First-principles data

When CdInGaSe2Te2 in C2 (at a pressure of 3 GPa) is calculated with DFT-r2SCAN, the volume per atom is 29.0 Å^3/atom.

We ran PET-OMat-S (machine-learned potential) on ScIn2AlN4 in C2/m and found that its polycrystalline shear modulus in the Voigt-Reuss-Hill approximation is 103.6 GPa, its Hill-averaged Young's modulus is 259.9 GPa, its Poisson's ratio νH in the Hill approximation is 0.254, its polycrystalline longitudinal sound velocity is 6.988 km s⁻¹, its shear sound speed (polycrystalline) is 4.012 km s⁻¹ and its Debye temperature ΘD from the average sound velocity is 587.2 K.